Calculated properties

Q: What does optB88-vdW//rev-vdW-DF2 give for N2* on Mo(110) at an acac precoverage of 2.3 nm⁻² (1.75 nm² cell, acac: acetylacetonate) (remark: the same calculation in rev-vdW-DF2 missed its lab check on clean surfaces; the layer rearranges into a higher form than its reference, and a lower one may exist; the layer has a lower arrangement that the search missed; the clean surface's cell may differ in width)?
A: The change in adsorption energy relative to the clean surface (positive = weaker binding) is 0.39 eV.

Task: estimate the optB88-vdW//rev-vdW-DF2 result for RuCl4 adsorbed on Ru(0001) precovered with 13.8 Al per nm² (1.02 nm² cell) (remark: the same calculation in rev-vdW-DF2 missed its lab check on clean surfaces; it may split as it lands).
Answer: change in adsorption energy relative to the clean surface (positive = weaker binding) 0.13 eV

Task: estimate the r2SCAN+rVV10//rev-vdW-DF2 result for atomic H adsorbed on Co/Si-terminated CoSi(100) precovered with 0.6 iPr-dad per nm² (1.56 nm² cell, iPr-dad: 1,4-diisopropyl-1,4-diazabutadiene) (remark: the same calculation in rev-vdW-DF2 missed its lab check on clean surfaces; the slab's lower magnetic state isn't used; the clean surface's cell may differ in width).
Answer: change in adsorption energy relative to the clean surface (positive = weaker binding) -0.17 eV

Q: What does optB88-vdW//rev-vdW-DF2 give for Rh(MeCp)(chd) adsorbed on Rh(211) precovered with 7.3 CO per nm² (1.78 nm² cell, chd: 1,3-cyclohexadiene) (remark: the same calculation in rev-vdW-DF2 missed its lab check on clean surfaces; an adsorbate's ring lies on the surface, and has nearly left its metal)?
A: The change in adsorption energy relative to the clean surface (positive = weaker binding) is 0.51 eV.

Q: What does rev-vdW-DF2 give for Ir(C2H4)2(acac) on Ir(111) with 15.5 Zn atoms nm⁻² preadsorbed (1.61 nm² cell, acac: acetylacetonate) (remark: this method missed its lab check on clean surfaces; it may split as it lands; it binds differently on the clean surface)?
A: The change in adsorption energy relative to the clean surface (positive = weaker binding) is 1.66 eV.

Task: estimate the rev-vdW-DF2 result for SiH2Cl adsorbed on Ni/Si-terminated NiSi(111) precovered with 1.9 (EtCp) per nm² (1.54 nm² cell) (remark: this method missed its lab check on clean surfaces; the clean surface's cell may differ in width).
Answer: change in adsorption energy relative to the clean surface (positive = weaker binding) -0.05 eV

Task: estimate the optB88-vdW//rev-vdW-DF2 result for SiH3N(CH3)2* on PF3-precovered Si-terminated t-MoSi2(112) (4.0 PF3 per nm²) (slab area 1.24 × 10⁻¹⁴ cm² per cell) (remark: the same calculation in rev-vdW-DF2 missed its lab check on clean surfaces; the surface itself rearranges; the layer rearranges into a lower form than its reference; an adsorbed state may be short-lived; the layer has a lower arrangement that the search missed; the search may have missed a lower arrangement of the layer; it binds differently on the clean surface).
Answer: change in adsorption energy relative to the clean surface (positive = weaker binding) 0.69 eV

Q: What does RPBE//rev-vdW-DF2 give for AlH(CH3)2 adsorbed on Al-terminated RuAl(100) precovered with 13.0 F per nm² (slab area 1.07 × 10⁻¹⁴ cm² per cell) (remark: the same calculation in rev-vdW-DF2 missed its lab check on clean surfaces; the surface itself rearranges; it binds differently on the clean surface)?
A: The change in adsorption energy relative to the clean surface (positive = weaker binding) is 0.52 eV.

Task: estimate the r2SCAN+rVV10//rev-vdW-DF2 result for atomic Cl adsorbed on Si-terminated CoSi2(111) precovered with 3.4 (EtCp) per nm² (slab area 1.49 × 10⁻¹⁴ cm² per cell) (remark: the same calculation in rev-vdW-DF2 missed its lab check on clean surfaces; the layer rearranges into a lower form than its reference; the clean surface's cell may differ in width).
Answer: change in adsorption energy relative to the clean surface (positive = weaker binding) 0.37 eV